Calculated properties

| Compound | Symmetry | Functional | Remark | Formation energy [eV per atom] | measured |
|---|---|---|---|---|---|
| Hf2Nb2C3N | Pmmm | HSE | doubtful: it includes the strain energy of another functional's geometry | -1.1 | - |
| Sn₂TiO₄ | P3̄m1, trigonal | MACE-MPA-0 (machine-learned potential) | - | -1.9 | - |
| Ag₂NiCu | P4/mmm, tetragonal | GGA-PBEsol | - | 0.2 | - |
| BaSiF6 | R-3m | PBEsol+D3 | doubtful: it includes the strain energy of another functional's geometry | -3.8 | formation enthalpy -2894 kJ/mol (298 K) |
| VSi | Pnma | RPA@r2SCAN | - | -0.4 | - |
| Mg₃NCl₂I | Pm, monoclinic | r²SCAN | - | -1.4 | - |
| NbW₂MoSi₈ | Cmmm, orthorhombic | DFT-LDA | - | -0.5 | - |
| Mn₃Ge | Fm3̄m, cubic | GGA-PBEsol | doubtful | -0.2 | - |
| BaPdZnIn | R3m, rhombohedral | r2SCAN-L | - | -0.5 | - |
| Ti3Pt3Pb2Si | P3m1 | PET-OMat-S (machine-learned potential) | - | -0.6 | - |
| Ti₂CuAl₅ | P4/mmm, tetragonal | PET-OMAD-S (machine-learned potential) | - | -0.3 | - |
| Mg₄AuSn | I422, tetragonal | PET-OMat-S (machine-learned potential) | - | -0.2 | - |
| Ga₃BNP₃ | Cm, monoclinic | MACE-MPA-0 (machine-learned potential) | - | -0.2 | - |
| Ta₃MoGa₂C₂ | P3m1, trigonal | SOGGA | - | -0.5 | - |
| CoNiCuAl₂ | P3m1, trigonal | PET-OMat-S (machine-learned potential) | - | -0.3 | - |
| Si4As7N | R3 | r²SCAN | - | 0.1 | - |